First-principles data

bare (001)-oriented monoclinic ZrO$_{2}$ surface, ordered monolayer of the phosphonic acid C8H19O3P (R-PO(OH)2 → RPO3H* + H*, R = octyl, H* on a surface anion), Γ = 2.48 molecules nm⁻², 2/cell by optB88-vdW on rev-vdW-DF2 geometries (remark: this kind of calculation missed its lab check; such changes were mostly too negative; the surface may rebuild to a lower form; protons moved, so the layer isn't quite the equation's product; includes a rearrangement of the surface) => vacuum level shift ΔE$_{vac}$ on coating, excluding band bending -1.74 eV
clean iridium (111) surface, ordered monolayer of the sulfonic acid C18H38O3S (R-SO3H → RSO3* + ½ H2, R = octadecyl), Γ = 4.49 molecules nm⁻², 2/cell by optB88-vdW on rev-vdW-DF2 geometries (remark: this kind of calculation missed its lab check; such changes were mostly too negative; noisy by about 0.05 eV) => change in work function after coating (Δφ) -1.93 eV
bare Ag(111), ordered monolayer of the alcohol C12H26O (R-OH → RO* + ½ H2, R = dodecyl), 5.56 molecules per nm², 2 per cell by optB88-vdW on rev-vdW-DF2 geometries (remark: this kind of calculation missed its lab check; such changes were mostly too negative; noisy by about 0.05 eV) => change in work function after coating (Δφ) -0.72 eV
pristine anatase TiO$_{2}$(101), ordered monolayer of the carboxylic acid C12H22O2 (R-COOH → RCOO* + H*, R = undec-10-enyl, H* on a surface anion), Γ = 5.17 molecules nm⁻², 2/cell by BEEF-vdW on rev-vdW-DF2 geometries (remark: this kind of calculation missed its lab check; such changes were mostly too negative) => vacuum level shift ΔE$_{vac}$ on coating, excluding band bending -0.31 eV
unfunctionalized RuAl(110), ordered monolayer of the thiol C11H22S (R-SH → RS* + ½ H2, R = undec-10-enyl), Γ = 3.99 molecules nm⁻², 1/cell by BEEF-vdW on rev-vdW-DF2 geometries (remark: this kind of calculation missed its lab check; r2SCAN+rVV10's magnetism here may be an artefact; such changes were mostly too negative) => change in work function after coating (Δφ) -0.84 eV
bare Ni(111), ordered monolayer of the thiol C11H24OS (R-SH → RS* + ½ H2, R = 11-hydroxyundecyl), 5.5 molecules per nm², 2 per cell by BEEF-vdW on rev-vdW-DF2 geometries (remark: this kind of calculation missed its lab check; such changes were mostly too negative) => change in work function after coating (Δφ) -1.79 eV
clean niobium (110) surface, ordered monolayer of the carboxylic acid C9H18O2 (R-COOH → RCOO* + ½ H2, R = octyl), Γ = 5.21 molecules nm⁻², 2/cell by BEEF-vdW on rev-vdW-DF2 geometries (remark: this kind of calculation missed its lab check; such changes were mostly too negative; a carboxylate has bent over, and binds through its carbon too) => change in work function after coating (Δφ) -1.01 eV
clean aluminum (111) surface, ordered monolayer of the amine C8H19N (R-NH2 → RNH2*, R = octyl), Γ = 3.63 molecules nm⁻², 1/cell by rev-vdW-DF2 (remark: this kind of calculation missed its lab check; such changes were mostly too negative; a thicker slab binds a little more weakly) => change in work function after coating (Δφ) -2.40 eV